With r2SCAN+rVV10, we obtain for monoclinic C₂H₆S₂ (No. 14) a me* at 7° from c of 1.4 m₀, a conduction-band effective mass along b of 3.2 m₀ and an electron effective mass at 7° from the normal to the bc plane of 3.5 m₀.